First-principles data

With G0W0 from r2SCAN (with r2SCAN's spin-orbit coupling added), we obtain for cubic perovskite lithium barium fluoride a calculated spin-orbit-corrected G0W0 minimum direct gap of 10.83 eV and a calculated G₀W₀+SOC gap difference Eg(direct) − Eg(fundamental) of 0.00 eV.
Calculations on SeS (space group C2) with G0W0 from r2SCAN (with r2SCAN's spin-orbit coupling added) yield a calculated spin-orbit-corrected G0W0 minimum direct gap of 2.59 eV and a calculated G₀W₀+SOC gap difference Eg(direct) − Eg(fundamental) of 0.22 eV.
With G0W0 from r2SCAN (with r2SCAN's spin-orbit coupling added), we obtain for cesium hexafluorostannate (space group P-3m1, #164) a calculated spin-orbit-corrected G0W0 minimum direct gap of 10.26 eV and a calculated G₀W₀+SOC gap difference Eg(direct) − Eg(fundamental) of 0.02 eV.
Calculations on ordered Cs0.5Li1.5Te (space group P-3m1, #164) with G0W0 from r2SCAN (with r2SCAN's spin-orbit coupling added) yield a calculated spin-orbit-corrected G0W0 minimum direct gap of 3.80 eV and a calculated G₀W₀+SOC gap difference Eg(direct) − Eg(fundamental) of 0.00 eV.
With G0W0 from r2SCAN (with r2SCAN's spin-orbit coupling added), we obtain for Cs2AuBr (space group R-3m, #166) a calculated spin-orbit-corrected G0W0 minimum direct gap of 5.37 eV and a calculated G₀W₀+SOC gap difference Eg(direct) − Eg(fundamental) of 0.26 eV.
With G0W0 from r2SCAN (with r2SCAN's spin-orbit coupling added), we obtain for ZnTaO3F (space group Pc, #7) a calculated spin-orbit-corrected G0W0 minimum direct gap of 6.44 eV and a calculated G₀W₀+SOC gap difference Eg(direct) − Eg(fundamental) of 0.36 eV.
Calculations on lead bromochloride (space group P-62m, #189) with G0W0 from r2SCAN (with r2SCAN's spin-orbit coupling added) yield a calculated spin-orbit-corrected G0W0 minimum direct gap of 3.60 eV and a calculated G₀W₀+SOC gap difference Eg(direct) − Eg(fundamental) of 0.00 eV.
With G0W0 from r2SCAN (with r2SCAN's spin-orbit coupling added), we obtain for Ba2MgTeO6 (space group Fm-3m) a calculated spin-orbit-corrected G0W0 minimum direct gap of 4.73 eV and a calculated G₀W₀+SOC gap difference Eg(direct) − Eg(fundamental) of 0.00 eV.